DFT results

19H-silicon carbide (P3m1), +0.75% biaxial strain parallel to (11-20)
functional: r²SCAN
me*: 0.41 mₑ
experiment: unstrained SiC (α, wurtzite, P63mc): electron mass 0.6 m_e

orthorhombic AlB3N3P (Pmm2), 1.5 GPa
functional: PBE+D3(BJ)
me*: 0.43 mₑ

trigonal GaCu2ScO4 (P-3m1), +3% biaxial strain parallel to (0001)
functional: PBEsol+U
me*: 0.42 mₑ

orthorhombic GeSi2O6 (C222), uniaxially strained by +1% along [010]
functional: PBEsol
me*: 0.54 mₑ

pyrite-type ruthenium disulphide (Pa-3), 9 GPa
functional: r²SCAN
me*: 0.35 mₑ

cubic indium germanate, +2% biaxial (001) strain at constant perpendicular cell length
functional: r²SCAN
me*: 0.19 mₑ

α-quartz silicon dioxide, +1% biaxial (0001) strain at constant perpendicular cell length
functional: r²SCAN
remark: doubtful: the differences between the cells may be largely numerical noise or rounding
me*: 0.50 mₑ
experiment: SiO2 (amorphous): electron mass 0.5 m_e (film, tunnelling effective mass, thermally grown thin oxide, Fowler-Nordheim tunnelling)

trigonal SnMo3S5Se3 (P3m1)
functional: GFN1-xTB (tight binding)
remark: doubtful: it relaxed to a cell whose proportions differ from the given one's by over 8%
me*: 0.80 mₑ

cubic In2MoCsF6 (Fm-3m)
functional: r²SCAN
remark: doubtful: the gap is so narrow that the bands may be inverted
me*: 0.54 mₑ

8H-ZnS (P63mc), +1.6% biaxial strain in the (0001) plane
functional: LDA
me*: 0.16 mₑ
experiment: unstrained ZnS (hexagonal (C6v)): electron mass 0.28 m_e (single crystal)

hexagonal MoW3S8 (P-6m2), 1.5 GPa
functional: r²SCAN
me*: 0.52 mₑ

orthorhombic ZrGe3O8 (C222), -3% biaxial strain parallel to (100)
functional: PBE
me*: 0.37 mₑ

monoclinic Zn2CdMgO4 (Pm), uniaxially strained by +1% along [001]
functional: LDA
me*: 0.17 mₑ

TiWO5 (I4mm)
functional: LDA+U
remark: doubtful
me*: 0.38 mₑ

ScAlO3 (Cm)
functional: PBE
remark: doubtful
me*: 1.28 mₑ

monoclinic SiGeO4 (P2_1/c), +1.5% biaxial strain parallel to (001)
functional: r²SCAN
me*: 0.37 mₑ

HfPtS4 (P2/m), +0.75% biaxial strain in the (100) plane
functional: PBE+D3(BJ)
me*: 0.43 mₑ

rhombohedral NbTaK2O6 (R3m), -1.5% biaxial strain parallel to (0001)
functional: PBE
me*: 0.50 mₑ

rhombohedral HgPbS2 (R3m)
functional: rev-vdW-DF2
remark: doubtful
me*: 0.25 mₑ

orthorhombic AlGa2N3 (Imm2), uniaxially strained by +2% along [010]
functional: r2SCAN+rVV10+SOC
me*: 0.22 mₑ

orthorhombic HfTiO4 (hafnium titanate) (Pmc2_1), -0.75% biaxial strain parallel to (100)
functional: PBEsol
me*: 1.54 mₑ

trigonal In2YN3 (P-3m1)
functional: PBE
me*: 0.12 mₑ

Ba2Bi2O2Se3 (C2/m), +1.5% uniaxial strain along [010]
functional: PBE
me*: 0.33 mₑ

monoclinic B2NP (Cm), -0.75% biaxial strain parallel to (001)
functional: PBEsol
me*: 0.46 mₑ